First-principles data

| Crystal | System | Theory | Remark | Result |
|---|---|---|---|---|
| bare Ru(0001) versus amorphous HfO2 with 6.7 OH per nm² | initial uptake of HfCl4 after the inhibitor N,N-dimethylaniline (100 Pa; a full layer wherever it stays), precursor at 10 Pa | transition-state theory on optB88-vdW//r2SCAN+rVV10 (no better than guessing on published processes) | r2SCAN+rVV10 missed its lab check on sticking probabilities; first steps on ideal surfaces, not a film's selectivity; one patch of a glass that a learned potential made; the limits are for a further step that takes 1 s or no time; this approach missed its lab check on selectivity; uptake on HfO2 may be too high; uptake on Ru(0001) is rough | lower limit of log10 of the uptake rate on Ru(0001) over that on HfO2 (150 °C) -17.3; lower limit of log10 of the uptake rate on Ru(0001) over that on HfO2 (250 °C) -17.3; lower limit of log10 of the uptake rate on Ru(0001) over that on HfO2 (350 °C) -17.2; upper limit of log10 of the uptake rate on Ru(0001) over that on HfO2 (150 °C) -12.7; upper limit of log10 of the uptake rate on Ru(0001) over that on HfO2 (250 °C) -11.0; upper limit of log10 of the uptake rate on Ru(0001) over that on HfO2 (350 °C) -9.8 |
| Ta atom at the [1-210]-axis symmetric tilt grain boundary on the (20-21) plane of hcp Ru | on the most open Ru site of the GB, 1 solute/0.72 nm² | r2SCAN | this method missed its lab check | segregation energy from a substitutional site in bulk Ru (negative if bound) -0.54 eV |